DFT results

Crystal & Space group & Case & Method & Remark & E_f [eV] \\
\hline
hexagonal RhCo3 & P6_3/mmc & neutral Rh-on-Co antisite defect (Rh_{Co}), cobalt-rich, 24 atoms/cell & PET-OMat-S (machine-learned potential) & - & 0.10 \\
monoclinic NbTeBr3 & P2/c & neutral Te vacancy (V_{Te}), 40-atom simulation cell, with respect to the elemental phases & r2SCAN+D3(BJ)-ATM & doubtful: it includes the strain energy of another functional's geometry & 0.73 \\
monoclinic LaAu6 & C2/c & neutral La-on-Au antisite defect (La_{Au}) (site 2 of 3), gold-rich, 28 atoms/cell & r2SCAN+SOC & doubtful: it includes the strain energy of another functional's geometry & 2.36 \\
trigonal CoNi2Ga6 & P-3m1 & neutral He interstitial defect (He_{i}), 36-atom simulation cell, with respect to the elemental phases & r2SCAN & doubtful: the cell's symmetry or starting geometry may have kept it from a lower structure & 3.36 \\